DFT results

Q: What does r²SCAN give for V2Ca3H4Si2O8 in I41/acd?
A: The calculated band gap Eg is 1.2 eV.

Task: estimate the HSE06 result for Ga3Na3SiSe8 in P-1.
Answer: calculated band gap Eg 2.7 eV

Task: estimate the vdW-DF-cx result for Bi4Sr3O13 in R3m.
Answer: calculated band gap Eg 0.0 eV

Task: estimate the GW (G0W0 from r2SCAN) result for Al2Be11Si11P24 in P1 (start: r²SCAN).
Answer: calculated band gap Eg 1.1 eV

Q: What does r²SCAN give for La5Si3 in I4/mcm?
A: The calculated band gap Eg is 0.0 eV.
In experiments on it, the band gap is 0 eV (a metal, no gap).

Q: What does r²SCAN give for Ti5N7 in P4/mmm?
A: The calculated band gap Eg is 0.0 eV.

Task: estimate the HSE06 result for thallium(I) tungstate in C2.
Answer: calculated band gap Eg 4.1 eV

Q: What does HSE06 give for silicon disulfide in P21/c?
A: The calculated band gap Eg is 4.5 eV.

Q: What does r²SCAN give for BiAsO4 in P21/m?
A: The calculated band gap Eg is 4.1 eV.

Q: What does HSE06 give for Li12Ge2S5 in R-3m?
A: The calculated band gap Eg is 1.4 eV.

Task: estimate the DD-r2SCANH with spin-orbit coupling result for β-HfB2O5.
Answer: calculated band gap Eg 7.5 eV

Task: estimate the r²SCAN result for PtThGe in P63/mmc.
Answer: calculated band gap Eg 0.0 eV